Simulation summary

Task: estimate the r2SCAN+rVV10 with HSE06 band edges result for cubic Ag(110) deposited on orthorhombic Bi2Al4O9(100) (remark: this method failed a lab check: a barrier's change between two metals on one substrate).
Answer: electron barrier 1.25 eV and hole barrier 2.61 eV

Q: What does r2SCAN with HSE06 band edges give for LaGa2/AlN(0001) (remark: this method failed its lab check)?
A: The electron barrier is 2.49 eV and the hole barrier is 3.12 eV.